a-Si3N4 with an areal density of 4.3 per nm² for NH2 and 4.3 per nm² for NH, reaction N-H* + HfCp(NMe2)3 → N-Hf(C5H5)(NMe2)2* + HNMe2 (HfCp(NMe2)3 = (cyclopentadienyl)tris(dimethylamido)hafnium) at a full inhibitor layer of benzotriazole (bound by benzotriazole + NH2* → C6H4N3* + NH3; 3.4 per nm²), at a gas pressure of 10 Pa, in a 1.16 nm² simulation cell | transition-state theory on optB88-vdW//r2SCAN+rVV10 (remark: not checked against measurements; from a constrained structure, not a true saddle; its edge-sharing tetrahedra may be unusually reactive; one patch of a glass that a learned potential made; the final products' energy is unknown; the slab has a lower form; with estimated vibrations) | log10 of the net rate per site in s⁻¹, ignoring competing reactions (150 °C): -59.5 | log10 of the net rate per site in s⁻¹, ignoring competing reactions (250 °C): -48.9 | log10 of the net rate per site in s⁻¹, ignoring competing reactions (350 °C): -41.7
diamond cubic Si in Fd-3m, Ga on Si's site | DD-RSH-CAM (remark: this charge state isn't settled) | distance from the Ga atom to its nearest neighbour, Si (charge +1): 2.37 Å | displacement of the Ga atom from the lattice site (charge +1): 0.05 Å
monoclinic HfO2 in P21/c, F on O's site next to a vacancy of O, charge -2, spin 1/2, on the O site with 4 Hf at a mean 2.20 Å and the O site with 3 Hf at a mean 2.08 Å, about C1 symmetry, nucleus: Hf with 6 O at 2.06 to 2.27 Å, 3.3 Å from the atom with the most spin | PBEsol on HSE06 geometries | net spin on the atom (in its Voronoi cell): 0.081 electrons
rutile (TiO2), chromium interstitial defect (Cr_i), μ_i = μ_i(pure element) for every species | HSE06 (remark: a lower state may be missing; an unsure finite-size correction; a hybrid suits this metal reservoir poorly; not checked against measurements) | formation energy with Fermi level at valence band top (charge +6): -11.83 eV
Ge(110)–GeO2 interface, O atom (bonded to 2 Ge at 1.74 to 1.79 Å with an angle of 132°; 0.1 Å into the amorphous GeO2 from the interface) in a stack | HSE06 ΔSCF (remark: atoms' shifts narrowly missed their lab check; one small model of the interface) | core-level O 1s binding-energy shift (relative to the mean line inside the amorphous GeO2): -0.79 eV
gas-phase dissociation BHEt → BEt + H | PBE0-D3(BJ)//ωB97X-D3(BJ) (remark: not checked against measurements) | bond dissociation energy at 0 K: 3.37 eV
polar o-phase of Hf0.5Zr0.5O2 (Pca2₁), (001) thin film under +3% biaxial strain, one quasirandom Hf16Zr16O64 supercell | LDA (remark: not checked against measurements) | lattice constant a: 5.354 Å | lattice constant b: 5.147 Å | lattice constant c: 4.920 Å
interfacial P at coincident Ru(0001)/3C-SiC(111) (Si-terminated), most open Ru site substituted (one solute per 0.76 nm²), 4:3 commensurate cells, misorientation 30°, SiC strains 1.4% and 1.4% | r²SCAN (remark: not checked against measurements; an idealized interface, with no sites tried inside the SiC) | segregation energy from a substitutional site in bulk Ru (negative if bound): -1.01 eV
clean RuAl(110) slab, surface Ru atom (bonded to H, 6 Al and 4 Ru; level with the adsorbate-free surface's top heavy atom; one of 2 alike) beside intact adsorbed Ti(NMe2)4, adsorbed at an areal density of 1.00/nm² | RPBE ΔSCF on r2SCAN+rVV10 geometries (remark: its lab check passed, but had no case like this) | core-level Ru 3d5/2 binding-energy shift (relative to the substrate's own line): -0.15 eV
gaseous GaF3(AsH3) | PBE0-D3(BJ) | dipole moment: 6.01 D | HOMO energy: -9.69 eV | computed HOMO-LUMO gap: 8.21 eV | zero-point energy: 80.6 kJ/mol | standard entropy at 298 K: 385 J/(mol K) | harmonic wavenumber of the strongest infrared band: 703 cm-1
amorphous In-Zn-O with In:Zn = 1:3, Zn atom (bonded to 4 O at 1.92 to 2.01 Å), non-defective cell, melt-quench realization 3 | r2SCAN with semicore states (remark: such values missed their lab check; a learned potential made the glass; the sign means little, as η is near 1) | quadrupole coupling C_Q of ⁶⁷Zn: 13.5 MHz
an isolated pair of neutral W and Hg atoms, lowest electronic state found, relative to the separate atoms | scalar-relativistic CCSD(T) (remark: not checked against measurements; lacks spin-orbit coupling, which matters here) | interaction energy (2.2 Å apart): 1.805 eV | interaction energy (2.4 Å apart): 0.372 eV | interaction energy (2.6 Å apart): -0.186 eV | interaction energy (2.8 Å apart): -0.348 eV